First-principles data

compound; case; functional; remark; result
Si3N4 on the polar faces of GaN; "N atom (bonded to 3 Si at 1.66 to 1.78 Å; 2.6 Å from the defect's centre; 4.5 Å into the amorphous Si3N4 from the interface at the Ga face (0001) of GaN) at an N vacancy (charge +1; 5.5 Å into the amorphous Si3N4 from the interface at the Ga face (0001) of GaN) in a stack"; r²SCAN ΔSCF on HSE06 geometries; "atoms' shifts narrowly missed their lab check; one small model of the interface"; change in the same atom's N 1s binding energy on introducing the defect 0.03 eV
bare alpha-Al2O3 (0001); "surface O atom (bonded to 2 Al, and to Si of the adsorbate; 0.2 Å above the adsorbate-free surface's top heavy atom) beside reacted SiMeCl3 (split into CH3Cl2Si (on Al and O) and Cl (on Al)), coverage 0.73 × 10¹⁴ cm⁻²"; r²SCAN ΔSCF on r²SCAN+rVV10 geometries; "its lab check passed, but had no case like this; other products may be lower"; "O 1s binding energy (referenced to the vacuum level of the adsorbate-free surface, calibrated to one measured line) 537.33 eV; ΔE_B(O 1s) relative to the substrate line 1.99 eV; initial-state component of the O 1s binding energy shift with respect to the substrate line 1.85 eV; final-state (screening) contribution to the O 1s binding energy shift from the substrate line 0.14 eV"
Al(CH3)3F(a) + MoF4(a) → Al(CH3)2F(a) + Mo(CH3)F4(a) on a Mo(110) surface; -; harmonic transition-state theory on RPBE//rev-vdW-DF2; a pose with a barely broken bond is lower; log₁₀(k_−1/s⁻¹), reverse step, per site with θ = 1 for each reacting adsorbate, T = 300 °C -3.5
interstitial F in amorphous In-Ga-Zn oxide (In:Ga:Zn = 2:1:3); at a site where it rests at charge -1 as a fluoride ion, with F bonded to Zn at 2.13 Å, In at 2.36 Å, In at 2.45 Å, Fermi level at the conduction band minimum, against ½F2; HSE06; "a learned potential made the glass; not checked against measurements; one site in one model"; energy of formation for charge state -1 -2.60 eV
tetragonal (P42/nmc) phase of ZrO2 doped with Zn on 9.38% of cation sites, with 4.69% of the O sites vacant for charge compensation; fully relaxed, single Zr29Zn3O61 SQS; HSE06; "not checked against measurements; the tetragonal cell is distorted, and is tetragonal only on average"; "shortest axis of the pseudocubic unit cell 5.098 Å; length of the middle pseudocubic axis 5.114 Å; longest cell edge in the pseudocubic setting 5.133 Å"
e + MnBr(CO)5 → CO + MnBr(CO)4+ + 2e (dissociative ionization, gas phase); -; ωB97M-V//ωB97X-D3(BJ); "not checked against measurements; far from the other functionals"; thermochemical threshold E_th(0 K) 8.45 eV
amorphous In-Ga-Zn-O (In:Ga:Zn = 3:1:1); "O atom (bonded to 2 In and 2 Ga; 2.44 Å from the defect) at an O vacancy holding two H (charge 0; as two H on metals; the missing O was bonded to 1 In and 3 Zn; nearest metals Zn at 1.9 Å, Zn at 2.1 Å, In at 2.1 Å, Zn at 2.8 Å and Zn at 3.3 Å)"; r2SCAN; "such values missed their lab check; a learned potential made the glass"; "¹⁷O NMR quadrupolar coupling parameter C_Q 2.62 MHz; asymmetry parameter η of the electric field gradient tensor 0.35"
2×1-reconstructed clean Ge(001); "reaction SiCl2(g) → SiCl2* (addition to dangling bonds; the Si atom bridges the two sites) at neighbouring atoms of two dimers in one row (bare Ge and bare Ge), periodic surface cell, 2.56 nm²"; RPBE//r²SCAN+rVV10; not checked against measurements; E_rxn (product vs. separated reactants) -1.27 eV
dissociation of POBr2 into PBr2 and O in the gas phase; -; PBE0-D3(BJ)//ωB97X-D3(BJ); not checked against measurements; bond dissociation energy D_0 4.78 eV
amorphous InGaZnO4 of low density (5.24 g/cm³); "O atom (bonded to 3 In and 1 Zn; 3.89 Å from the defect) at an O vacancy (charge +2; the missing O was bonded to 1 In, 1 Ga and 1 Zn; nearest metals In at 2.6 Å, Zn at 2.9 Å and Zn at 3.4 Å)"; LAK on r²SCAN geometries; "such values missed their lab check; a learned potential made the glass; includes a lasting rearrangement of the glass"; ¹⁷O NMR quadrupolar coupling parameter C_Q 3.90 MHz
a-HfO2 (6.7 OH/nm²); "reaction C2H5S* + H* → EtSH at a full inhibitor layer of ethanethiol (bound by EtSH + OH* → C2H5S* + H2O; 3.3 per nm²), simulation cell cross-section 1.19 nm²"; transition-state theory on HSE06-D3(BJ)//r²SCAN+rVV10; "r2SCAN+rVV10 missed its lab check on layers' densities and losses; one patch of a glass that a learned potential made; the reference surface relaxed to a lower form"; "Arrhenius parameter E_a for the forward rate constant at 250 °C 0.80 eV; log10(k_f/s⁻¹) at 250 °C 4.9; base-10 logarithm of the reverse rate coefficient in s⁻¹ at 250 °C 12.4; activation energy from the local Arrhenius slope for gaseous product desorption at 250 °C 1.52 eV; log10(k_des/s⁻¹) of the gaseous product at 250 °C 2.7"
Ru (0001), bare; "RuO4 adsorbed on a full inhibitor layer of ethanethiol (bound by EtSH → C2H5S* + ½ H2; 6.3 per nm²), less one molecule per cell,, simulation cell cross-section 1.57 nm²"; transition-state theory on optB88-vdW//r²SCAN+rVV10; "not checked against measurements; its electronic state is in doubt; the inhibitors move aside, over an unknown barrier; with estimated vibrations"; "Arrhenius desorption activation energy of the intact molecule at 250 °C 2.99 eV; base-10 logarithm of the rate constant for desorption of the intact molecule in s⁻¹ at 150 °C -17.9; base-10 logarithm of the rate constant for desorption of the intact molecule in s⁻¹ at 250 °C -11.1; base-10 logarithm of the rate constant for desorption of the intact molecule in s⁻¹ at 350 °C -6.5"
amorphous WO3 with one added Li atom; midgap Fermi level; r2SCAN; "not checked against measurements; a learned potential made the glass"; lowest-energy charge state 1 e
T-phase (P42/nmc) ZrO2 (100) film with 8 layers of metal ions and vacuum on both sides; Miller indices referred to a 3.6 × 3.6 × 5.2 Å cell, 1 HCl adsorbed per 37 Å² surface cell on each side; r²SCAN+rVV10; not checked against measurements; "surface stress component parallel to the 5.20 Å lattice vector (positive = tensile) -1.14 N/m; surface stress component perpendicular to the 5.20 Å axis (positive in tension) 2.20 N/m; shear surface stress abs(f_12) (axis 1 along the 5.20 Å lattice vector) 0.04 N/m"
cyclo-CCHCHCHCHCH_ads at the Ir(211) surface; -; optB88-vdW//rev-vdW-DF2; the same calculation in rev-vdW-DF2 missed its lab check; formation energy (reference species: CH4(g), H2(g)) 4.80 eV
aqueous NO2⁻ ion; "singlet; ligand, in any protonation state: nitrite"; B3LYP-D4/C-PCM with no outer waters; -; E_ZPE 20.8 kJ/mol